First-principles data

[DFT-LDA] Y2Se3 (space group R-3m), sheet, 2 layers: cleavage energy = 0.2 J/m2
[DFT (PBEsol)] monoclinic Al3InN3P (space group #8), neutral N interstitial (N_i), 24-atom cell: largest shift of a host atom = 0.831 Å
[DFT (PBEsol)] Sc2O3 (space group P-3m1): lattice constant a = 3.362 Å, lattice constant c = 5.550 Å, density = 4.215 g/cm³, mean distance to the nearest neighbour = 2.097 Å, shortest distance between two atoms = 2.025 Å; vs experiment: Sc2O3 (D5_3, Ia-3): density 3.89 g/cm³
[r²SCAN+rVV10] rhombohedral STeW (space group #160), two-dimensional structure, 1 layer (remark: doubtful: it includes the strain energy of another functional's geometry): energy of formation = -0.4 eV/atom